Simulation summary

Calculations on orthorhombic InCu3O2 (indium copper oxide) in #51 with GGA-PBEsol (remark: doubtful: it includes the strain energy of another functional's geometry) yield an energy of formation of -0.39 eV per atom.
With AM05, we obtain for YAl4BN6 in P3m1 a hole mass (harmonic mean over directions) of 0.739 m_e.
Calculations on K5NaTe3 in P-62m (on the lattice of K5NaSe3) with DFT-LDA yield a calculated smallest direct gap of 1.254 eV.
With HSEsol, we obtain for cubic CsPbBr3 in Pm-3m (+1.5% shear strain between [001] and [110]) a calculated smallest direct gap of 2.351 eV.